We ran vdW-DF3-opt2 on Na3Ba3Sb2Bi in P-62m, #189 (pressure: 3 GPa) and found that its hole effective mass (harmonic mean over directions) is 0.216 m_0.

We ran r²SCAN+D3(BJ) on C8H7ClO2Ru in P-1, #2 (remark: doubtful: the cell isn't fully relaxed) and found that its hole effective mass (harmonic mean over directions) is 7.737 m_0.

When Al2K2Se3S in Pm, #6 is calculated with mBEEF, the hole effective mass (harmonic mean over directions) is 2.165 m_0 and the median energy of optical transitions is 7.196 eV.

When B6As5Sb in Cm, #8 (lattice parameters set to B6P5Sb values) is calculated with GGA-PBEsol, the hole effective mass (harmonic mean over directions) is 0.242 m_0.